First-principles data

According to DFT (r2SCAN), the recoil ejection of Hf from the surface of amorphous HfO2 with 6.7 OH per 100 Å², then with 3.3 OH per 100 Å² replaced by Cl (Hf launched straight out along the surface normal, 5×Hf-O + 2×Hf-Cl bonds, 3.39 Å under the highest atom, A = 1.19 nm², T = 0 K) (remark: a learned potential made the glass) has a mean Hf–O anchoring bond length, pre-kick of 2.10 Å, a mean Hf–Cl anchoring bond length, pre-kick of 2.78 Å, a net atomic charge from Bader analysis of the Hf atom about to be kicked of 2.58 e, a mean Bader charge on the bonded Cl neighbors before the kick of -0.70 e and a mean Bader charge on the bonded O neighbors before the kick of -1.32 e.